First-principles data

revPBE+D3 run on Cd4P2I3 [Pbca] finished: energy of formation = -0.30 eV/atom